Simulation summary

r2SCAN+rVV10 predicts that a 5-atom Bi cluster on Ir(111) (lowest heaped or upright form) has a shortest Bi-Bi distance within the cluster of 3.17 Å, a shortest distance to a surface Ir atom of 2.68 Å, a net Bader charge on the cluster of 1.81 e, a net Hirshfeld spin moment on the cluster of 0.0 μB and an adhesion energy against the free cluster frozen in this shape (positive if bound) of 10.49 eV.
RPBE gives the Y_Cu defect in C16 CuAl2 (remark: not checked against measurements) a lowest principal value of the elastic dipole (positive if it expands the crystal) of 12.0 eV, a middle principal value of the elastic dipole (positive if it expands the crystal) of 14.3 eV and a highest principal value of the elastic dipole (positive if it expands the crystal) of 24.4 eV.
LAK on r2SCAN geometries predicts that a Zn atom (bonded to 4 O; 3.37 Å from the defect) at an O vacancy (charge 0; the missing O was bonded to 1 In and 3 Zn; nearest metals Zn at 1.7 Å, Zn at 1.9 Å, Zn at 2.0 Å, In at 2.6 Å and Zn at 3.1 Å) in amorphous In-Zn oxide (In:Zn = 1:5) (remark: such values missed their lab check; a learned potential made the glass; it may ionize in a larger cell) has a quadrupole coupling C_Q of ⁶⁷Zn of -7.6 MHz.
r2SCAN+rVV10//rev-vdW-DF2 predicts that *AlH(CH3)2 decomposition to *AlH(CH3) + *CH3 over the Al-terminated (110) facet of Al3Ti already covered by 10.0 Cl adatoms per nm² (lateral cell area: 1.4 nm²) (remark: the same calculation in rev-vdW-DF2 missed its lab check on clean surfaces' barriers; the layer has a lower arrangement that the search missed; the surface itself rearranges; may include a further rebuilding of the surface; only an estimate, as no saddle converged; it binds differently on the clean surface; the clean surface's value is doubtful; the top lies below the separated reactants or products) has an energy of the transition state less that on the clean surface, both relative to the gas of 1.35 eV.
HSE06 on r2SCAN geometries predicts that an In atom (neighbours O at 2.10, 2.21, 2.27, 2.27, 2.27 and 2.43 Å; H at 2.31 Å; nearest metal Zn at 3.01 Å; 2.31 Å from the defect) at an O vacancy with one H 4.1 Å away (charge 0; as H on metal; the missing O was bonded to 2 In and 1 Zn; the metals nearest to the vacant site are In at 1.8 Å, In at 1.9 Å, Zn at 2.2 Å, Zn at 2.5 Å and In at 3.5 Å) in reduced-density amorphous InGaZnO4 (ρ = 5.24 g cm⁻³) (remark: not checked against measurements; a learned potential made the glass; this method's Ga and In couplings were 30 to 70% too small in two measured radicals; the isotropic part lacks core polarization; this form is never the stable one in HSE06) has an isotropic ¹¹⁵In hyperfine coupling of 164 MHz, a principal ¹¹⁵In hyperfine value (smallest in size) of 161 MHz, a principal ¹¹⁵In hyperfine value (middle in size) of 161 MHz and a principal ¹¹⁵In hyperfine value (largest in size) of 171 MHz.
r2SCAN meta-GGA gives wz-ZnO with Si and compensating vacancies on 2.08% and 2.08% of the cation lattice sites, respectively (σ = 0, Zn46SiO48 SQS (one configuration), homogeneous P reversal, wurtzite → h-BN-like → inverted wurtzite) (remark: not checked against measurements) a switching barrier of 110.5 meV per formula unit, an energy of the reversed state relative to the start, with the dopants left in place of 0.0 meV per formula unit and a spontaneous polarization (half the charge switched along c) of 84.8 μC/cm².
r2SCAN on r2SCAN+rVV10 geometries predicts that a freestanding (001)-oriented Hf0.5Zr0.5O2 thin film 6 cation layers thick, cut from the ferroelectric orthorhombic Pca2_1 phase (polar axis c, Hf and Zr in alternate planes, 1×2 cell, with 2 × (OH⁻ added on the positive face and H⁺ added on the negative face), doped with 1 Ce for Hf per 53 Å² cell, dopants in the outermost cation layer at the polarization's positive face) (remark: not checked against measurements) has a solution energy (taking up fluorite CeO2 and giving off monoclinic HfO2) of -0.299 eV per Ce.
r2SCAN meta-GGA predicts that an ordered alloy with manganese at a site fraction x = 1/16 on the copper sublattice of Cu (Fm-3m) (neutral Im-3m Cu15Mn cell, [110] uniaxial tensile loading, all other stresses relaxed to zero) has a transverse strain (along [001], at 8.1% tensile strain) of -8.0 %, a transverse strain (along [001], at 8.8% tensile strain) of -8.8 % and a transverse strain (along [001], at 10% tensile strain) of -10.7 %.
PBEsol ΔSCF on r2SCAN+rVV10 geometries gives a C atom (bonded to O and Mo, and to O of the surface) of intact adsorbed Mo(CO)6 on bare monoclinic HfO2(001) (coverage 0.95 per nm²) (remark: its lab check passed, but had no case like this; the surface is metastable, as it has a lower form; a bond of the surface opens) a core-level C 1s binding energy (from the vacuum level of the adsorbate-free surface, calibrated to one measured line) of 292.61 eV.
rev-vdW-DF2 gives AlH3Cl* on Al-terminated Ni2Al3(10-11) a shortest bond from adsorbate Al to surface Al of 2.72 Å, a shortest bond from adsorbate H to surface Al of 1.70 Å, a Al-Cl bond length within the adsorbate of 2.13 Å and a longest Al-H bond length within the adsorbate of 1.80 Å.
RPBE on r2SCAN geometries gives vacancy-mediated migration of hafnium in RuTi (Pm-3m) (from substitutional Hf on the Ru sublattice plus an Ru vacancy, the most stable pair having Hf on an Ti site) (remark: the same calculation in r2SCAN missed its lab check; a structure wasn't relaxed in its final electronic state; may not be converged with the cell's size; an upper bound) an activation energy of diffusion at a fixed vacancy concentration of 3.33 eV.
rev-vdW-DF2 gives SiH2I adsorbed on Si-terminated MnP-type RhSi(011) (axes b < a < c) precovered with 4.4 CH2CHCH2 per nm² (1.58 nm² cell) (remark: the layer rearranges into a higher form than its reference, and a lower one may exist) a net Bader charge on the adsorbate of 0.17 e, a work function change on adsorption of 0.09 eV and a highest harmonic wavenumber of the adsorbate of 2127 cm-1.